DFT results

Cd1 O4 Si1 Zn1 (space group Cm), neutral missing Zn atom (6-fold site), supercell size: 28 atoms, reference: pure elements
functional: HSE06
remark: doubtful: it includes the strain energy of another functional's geometry
defect formation energy: 5.98 eV

Ni3 S3 Zr1 (space group R-3), Pd substituting for Ni, 1-in-12 replacement
functional: PET-OMat-S (machine-learned potential)
substitutional energy: 0.53 eV

Hf2 Ir1 Pd1, slab model of the (001) surface, approximately 9 Å thick, indexed in the ordered unit cell, with Rh on the outermost Ir sites
functional: HISS
work function φ: 4.10 eV

Mo2 Nb3 W1 (space group Cmmm), neutral Nb-on-Mo antisite defect, calculated in a cell of 24 atoms
functional: PBEsol
density of states N(E) averaged over approximately EF ± 0.4 eV: 0.730 states/eV per atom

In3Al3P5Sb (space group P3m1)
functional: r2SCAN
lattice parameter along the a axis: 4.084 Å
unit-cell edge length c: 20.25 Å

Ag2 Hg1 Se3 Si1 Te1 (space group Cm), Sb substituting for Se (site 2 of 2), 1-in-12 replacement
functional: PBEsol
density of states N(E) averaged over approximately EF ± 0.4 eV: 0.200 states/eV per atom

C1 Cr1 N1 Nb1 (space group R3m), (11-20) surface plane, 4.6 Å thick layer
functional: HSE12s
calculated energy gap: 0.00 eV

Al3 Cu1 La3 Pd2 (space group P31m), Gd substituting for La, 1-in-9 replacement
functional: r2SCAN
remark: doubtful: it includes the strain energy of another functional's geometry
substitutional energy: 0.02 eV

Rb2ThAg2Se4 (space group C2/m)
functional: HSE06
remark: doubtful: it includes the strain energy of another functional's geometry
formation enthalpy: -1.28 eV per atom

Y1 Zn9 Zr2 (space group C2/m), Sc substituting for Zr, 1-in-6 replacement
functional: r2SCAN
lattice parameter along the a axis: 9.095 Å
unit-cell parameter b: 5.249 Å
unit-cell edge length c: 8.843 Å
average bond length at the dopant site (16 nearest neighbors): 3.109 Å
per-atom volume change ΔV/V0: 0.062 %

Ti4SnC2P (space group P-6m2), Sc substituting for Ti (site 2 of 2), 1 in 16
functional: r2SCAN
density of states N(E) averaged over approximately EF ± 0.4 eV: 0.379 states/eV per atom

ordered Sr0.5Ca0.5AuGa (space group P-3m1), (11-20) surface plane, 6.8 Å thick layer
functional: r2SCAN+SOC
work function φ: 3.42 eV

1T-PtSe2
functional: HISS
density of states N(E) averaged over approximately EF ± 0.4 eV: 0.085 states/eV per atom

As3 Ni4 Y2 Zn1 (space group P-4m2), neutral Ni interstitial, calculated in a cell of 30 atoms
functional: PBEsol
density of states N(E) averaged over approximately EF ± 0.4 eV: 0.523 states/eV per atom

Cd4 Hg3 Se2 Te5 (space group P1), neutral missing Cd atom (site 4 of 4), supercell size: 28 atoms, reference: pure elements
functional: LDA
remark: doubtful: it includes the strain energy of another functional's geometry
defect formation energy: 2.65 eV

RhPt2Zn4 (space group I4/mmm), neutral Rh-on-Zn antisite, 28-atom cell, from the pure elements
functional: HSE06
remark: doubtful: it includes the strain energy of another functional's geometry
defect formation energy: 1.73 eV

Cu5 Ni1 Sn2 (space group Pmm2)
functional: PBEsol
formation enthalpy: -0.06 eV per atom

Lu1 Po2 Rb1 (space group R-3m)
functional: LC-ωPBE
calculated energy gap: 5.93 eV

C4 Hg1 Mn1 N4 S4 (space group P1), neutral missing N atom, supercell size: 28 atoms, reference: pure elements
functional: r2SCAN
defect formation energy: 2.93 eV

Al1 Ge2 La1 Ti1 (space group I-4m2), (100) surface plane, 6.1 Å thick layer
functional: r2SCAN
work function φ: 3.97 eV

ordered Hf0.5Zr0.5V2 (space group F-43m), Ta substituting for Hf, 1-in-4 replacement
functional: r2SCAN+SOC
substitutional energy: -0.38 eV

Au1 Ge4 Pt3 Sr2 (space group P-4m2), neutral missing Pt atom (5-fold site), supercell size: 30 atoms, reference: pure elements
functional: OFR2
remark: doubtful: it includes the strain energy of another functional's geometry
defect formation energy: 2.35 eV

Al5 Co1 (space group P-3m1), Pb substituting for Al (site 2 of 3), 1-in-20 replacement
functional: PBEsol+DMFT
maximum dynamically screened moment of a d shell in the paramagnetic state: 0.333 μB
largest unscreened (instantaneous) d-shell local moment: 1.364 μB

C1 O3 Sr1 (space group Imm2), B substituting for C, 1-in-8 replacement
functional: HSE06
calculated widest band gap in the vicinity of the Fermi level: 4.481 eV
calculated HOMO-LUMO energy gap ΔEHL: 1.740 eV
net spin magnetic moment per cell: 1 μB
maximum spin magnetic moment on a single atom: 0.460 μB